Calculated properties

Crystal  Space group  Method  Result
HfSi2GeO8  Cmmm  r2SCAN meta-GGA  volume 9 Å³ per atom
LaPtSi  I4$_{1}$md, No. 109  MACE-MPA-0 (machine-learned potential)  lowest optical phonon at the zone centre (negative if imaginary) 59.27 cm⁻¹